thermal ALD of NiSi on Ni/Si-terminated NiSi(010) (axes b < a < c) from Ni(dmap)2, then Si₃H₈, doses: 10 Pa for 2 s then 100 Pa for 10 s, with 5 s purges, dmap: 1-dimethylamino-2-propoxide / a mean-field microkinetic model on optB88-vdW//rev-vdW-DF2 (worse than guessing on published processes) (remark: this model missed its lab check; growth from the precursor alone may be false; the precursor already loosens a ligand as it lands; the model has no sink for the precursor's carbon, so any that stays limits growth; saturation is unsure, as dense layers rebuild the surface; self-limited growth, off the film's composition, with solid SiO2 favoured; the amount may depend on the film's assumed reach) / net areal density of Ni atoms added per cycle at 100 °C 18 atoms/nm² / net areal density of Si atoms added per cycle at 100 °C 33 atoms/nm²
thermal ALD of Ni on Ni(111) from Ni(N,N′-dimethylacetamidinate)2, then HCOOH, doses: 10 Pa for 2 s then 100 Pa for 10 s, with 5 s purges, Me-amd: N,N'-dimethylacetamidinate / a mean-field microkinetic model on optB88-vdW//rev-vdW-DF2 (worse than guessing on published processes) (remark: this model missed its lab check; the model has no sink for the precursor's carbon, so any that stays limits growth; no growth of Ni, with solid C favoured; that may be false, as this functional puts deposition too far uphill) / net areal density of Ni atoms added per cycle at 100 °C 0.00 atoms/nm² / net areal density of Ni atoms added per cycle at 200 °C 0.00 atoms/nm²